DFT results

compound  case  theory  remark  binding energy of the W 4f7/2 photoemission line (zero at the Fermi level, calibrated using one measured line) [eV]  ΔBE(W 4f7/2) vs. the substrate peak [eV]
uncovered (110) face of tungsten  surface W atom (bonded to 10 W, and to F and B of the adsorbate; 0.1 Å above the adsorbate-free surface's top heavy atom; one of 3 alike) beside intact adsorbed BF3, coverage 0.88 per nm²  RPBE ΔSCF on r²SCAN+rVV10 geometries  its lab check passed, but had no case like this  31.39  0.00